Computed values

Crystal	Case	Method	Remark	Oxygen-17 isotropic hyperfine coupling (HFC) [MHz]	Oxygen-17 principal hyperfine parameter A of smallest magnitude [MHz]	Principal ¹⁷O HFCC (middle in magnitude) [MHz]	¹⁷O hyperfine tensor eigenvalue of greatest magnitude [MHz]
amorphous In-Ga oxide (In:Ga = 1:2)	O atom (neighbours Ga at 1.84 Å (which has 4 O), Ga at 1.91 Å (5 O), Ga at 1.93 Å (3 O); 2.57 Å from the defect) at an O vacancy with one H 2.4 Å away (charge 0; as H on metal; the missing O was bonded to 2 In and 1 Ga; the metals nearest to the vacant site are Ga at 1.7 Å, In at 2.0 Å, In at 2.6 Å, In at 3.1 Å and Ga at 3.5 Å)	r2SCAN meta-GGA	not checked against measurements; a learned potential made the glass; this form is never the stable one in HSE06	-61.1	-51.2	-51.5	-80.5
non-crystalline In–Ga–Zn oxide with [In]:[Ga]:[Zn] = 3:2:1	O atom (neighbours Ga at 1.88 Å (which has 4 O), Zn at 2.01 Å (4 O), In at 2.38 Å (6 O), In at 2.51 Å (6 O); 3.45 Å from the defect) at an O vacancy holding one H (charge 0; as H on metal; the missing O was bonded to 4 In; nearest metals In at 2.1 Å, In at 2.1 Å, In at 2.1 Å, In at 2.6 Å and In at 2.9 Å)	LAK on r2SCAN geometries	not checked against measurements; a learned potential made the glass; it may ionize in a larger cell; this form is never the stable one in HSE06	-91.0	-75.0	-76.0	-123
amorphous Ga-Zn oxide (Ga:Zn = 5:1)	O atom (neighbours Ga at 1.81 Å (which has 4 O), Zn at 1.90 Å (4 O), Zn at 1.97 Å (5 O); 2.46 Å from the defect) at an O vacancy with two H 3.8 and 4.0 Å away (charge +1; as unbonded H and H on metal; the missing O was bonded to 3 Ga; the metals nearest to the vacant site are Ga at 1.7 Å, Ga at 2.1 Å, Ga at 2.5 Å, Ga at 3.0 Å and Ga at 3.4 Å)	LAK on r2SCAN geometries	a learned potential made the glass; this form is never the stable one in HSE06	-24.0	-13.0	-13.4	-45.5
amorphous In-Zn oxide (In:Zn = 2:1)	O atom (neighbours Zn at 2.07 Å (which has 4 O), In at 2.10 Å (3 O), In at 2.13 Å (5 O), In at 2.27 Å (6 O); 4.04 Å from the defect) at an O vacancy holding one H (charge 0; as H on metal; the missing O was bonded to 3 In; nearest metals In at 2.1 Å, In at 2.2 Å, In at 2.8 Å, In at 2.9 Å and In at 3.5 Å)	LAK on r2SCAN geometries	not checked against measurements; a learned potential made the glass; the structure isn't a minimum in HSE06; this form is never the stable one in HSE06	-65.0	-47.0	-47.0	-99.0
non-crystalline In–Ga–Zn oxide with [In]:[Ga]:[Zn] = 1:1:2	O atom (neighbours Ga at 1.83 Å (which has 4 O), In at 2.03 Å (4 O), In at 2.14 Å (6 O); 4.2 Å from the defect) at an O vacancy holding one H (charge 0; as H on metal; the missing O was bonded to 1 In and 2 Zn; nearest metals Zn at 1.7 Å, Zn at 2.0 Å, In at 2.3 Å, Zn at 3.0 Å and Zn at 3.1 Å)	HSE06 on r2SCAN geometries	not checked against measurements; a learned potential made the glass; this form is never the stable one in HSE06	-37.3	-25.6	-26.0	-60.4
amorphous Ga-Zn oxide (Ga:Zn = 1:1)	O atom (neighbours Ga at 1.90 Å (which has 4 O), Ga at 1.96 Å (4 O), Zn at 1.99 Å (3 O), Zn at 2.19 Å (4 O); 2.9 Å from the defect) at an O vacancy with one H 2.5 Å away (charge 0; as H on metal; the missing O was bonded to 1 Ga and 2 Zn; the metals nearest to the vacant site are Ga at 1.6 Å, Zn at 1.7 Å, Zn at 2.3 Å, Ga at 3.2 Å and Ga at 3.4 Å)	LAK on r2SCAN geometries	not checked against measurements; a learned potential made the glass; this form is never the stable one in HSE06	-35.5	-27.2	-27.4	-52.0
amorphous In-Ga-Zn oxide (In:Ga:Zn = 1:3:6)	O atom (neighbours Ga at 1.84 Å (which has 4 O), Ga at 1.88 Å (3 O), Zn at 1.97 Å (4 O); 3.0 Å from the defect) at an O vacancy holding one H (charge 0; as H on metal; the missing O was bonded to 1 Ga and 3 Zn; nearest metals Zn at 1.6 Å, Ga at 1.8 Å, Zn at 2.2 Å, Zn at 2.7 Å and Zn at 3.5 Å)	LAK on r2SCAN geometries	not checked against measurements; a learned potential made the glass; this form is never the stable one in HSE06	-42.3	-34.6	-34.8	-57.7
amorphous indium gallium oxide with an atomic In:Ga ratio of 1:5	O atom (neighbours Ga at 1.85 Å (which has 4 O), Ga at 1.89 Å (4 O), Ga at 1.94 Å (3 O); 3.32 Å from the defect) at an O vacancy with one H 2.1 Å away (charge 0; as H on metal; the missing O was bonded to 3 Ga; the metals nearest to the vacant site are Ga at 1.7 Å, Ga at 2.2 Å, Ga at 2.4 Å, Ga at 3.2 Å and Ga at 3.4 Å)	LAK on r2SCAN geometries	not checked against measurements; a learned potential made the glass; this form is never the stable one in HSE06	-89.0	-78.0	-79.0	-110